Calculated properties

At the r2SCAN meta-GGA level, hexagonal Laves phase Co₃Mn₂Ge (101̄1) shows a WF of 3.96 eV.

According to r2SCAN meta-GGA, RaSr₂O₆ (C2/m) has an incompressibility of 75 GPa.